{"formula": "GaInO₃", "sg": "R3c, no. 161", "case": "+3% biaxial strain parallel to (0001)", "xc": "GGA-PBEsol", "CBM effective mass [m_0]": 0.15}
{"formula": "GaAl₃As₄", "sg": "P3m1, no. 156", "xc": "GGA-PBEsol", "ΔHf [eV per atom]": -0.40}
{"formula": "Sn₃ZnO₄", "sg": "P4mm, no. 99", "xc": "PBE+D3(BJ)", "calculated minimum vertical band gap [eV]": 1.341}
{"formula": "Ga₅InP₆", "sg": "P3m1, no. 156", "case": "strained +1.8% in shear between [11̄00] and [112̄0]", "xc": "r²SCAN", "CBM effective mass [m_0]": 0.19}